GGA-PBEsol run on Pd4Cu in I4/mmm, Ni substituting for Cu, 1 in 5 finished: spin polarisation near the Fermi level = -12.58 %, net spin moment of the cell = 4.563 μB, largest spin moment on one atom = 0.872 μB